At the r2SCAN level, a Si_C center in 4H-SiC (P6_3mc, #186) (4H polytype, charge +1, nearly C3v symmetry, atom: the defect's Si, with 4 Si as neighbours) (remark: may depend on the cell's size and k-points) shows a single-atom (Einstein) wavenumber (stiffest axis, with all other atoms held) of 520 cm-1, a single-atom (Einstein) wavenumber (middle axis, with all other atoms held) of 481 cm-1 and a single-atom (Einstein) wavenumber (softest axis, with all other atoms held) of 405 cm-1.

At the r2SCAN level, O_i-Au_Si in diamond cubic Si (Fd-3m, #227) (charge 0, Cs symmetry, atom: the defect's O, with 2 Si as neighbours) shows a single-atom (Einstein) wavenumber (stiffest axis, with all other atoms held) of 973 cm-1, a single-atom (Einstein) wavenumber (middle axis, with all other atoms held) of 222 cm-1 and a single-atom (Einstein) wavenumber (softest axis, with all other atoms held) of 155 cm-1.